DFT results

The (110) face of yttrium indium selenide (Y5InSe4) [I4/m, #87] (slab thickness = 12.9 Å) was studied in r²SCAN+D3(BJ)-ATM, where its density of states within about 0.2 eV of the Fermi energy equals 0.358 states/eV per atom.
Na2AlGaP2H2 [Cm] was studied in PET-MAD-S 1.6+D3(BJ) (machine-learned potential), where its formation energy per atom equals -0.5 eV atom⁻¹.
Within r²SCAN, a neutral beryllium vacancy (VBe) (12-fold site) in intermetallic Be17Ta2 [R-3m, #166] (38-atom supercell) is found to have a density of states within about 0.4 eV of the Fermi energy of 0.182 states/eV per atom.
Within HSE, tantalum niobium carbide (TaNb3C2) [Pmn21, #31] is found to have a density of states within about 0.4 eV of the Fermi energy of 0.204 states/eV per atom.
The (100) surface of BaPtSi3 [I4mm] (8.8 Å film) was studied in GGA-PBEsol, where its specific surface energy equals 1.0 J m-2.
Within rVV10, a selenium substitutional on bromine (SeBr) (site 1 of 2) in thallium rhenium bromide (Tl2ReBr6) [C2/m, #12] (1/24 substitution) (remark: not the ground state; doubtful: the moment doesn't fit the electron count, so bands are partly filled on this k-mesh) is found to have a net spin magnetic moment per cell of 10.77 Bohr magnetons and a highest spin magnetic moment among all atomic sites of 2.022 Bohr magnetons.
Within GGA-PBEsol, a gallium substitutional on germanium (GaGe) (site 2 of 2) in SnMgGe2O6 [R3, #146] (1/8 substitution) is found to have a calculated largest energy gap near the Fermi level of 2.052 eV and a calculated energy separation between the highest filled and lowest empty states of 0.000 eV.
A neutral hafnium vacancy (VHf) in HfSiS [P4/nmm, #129] (24-atom supercell) was studied in r²SCAN, where its average outward displacement of the defect's nearest neighbors equals 0.007 angstrom and its maximum host-atom displacement equals 0.121 angstrom.